First-principles data

formula & symmetry & theory & ΔEf [eV/atom] \\
\hline
BaPd3As2Te2 & R-3m & r2SCAN+rVV10 & -0.65 \\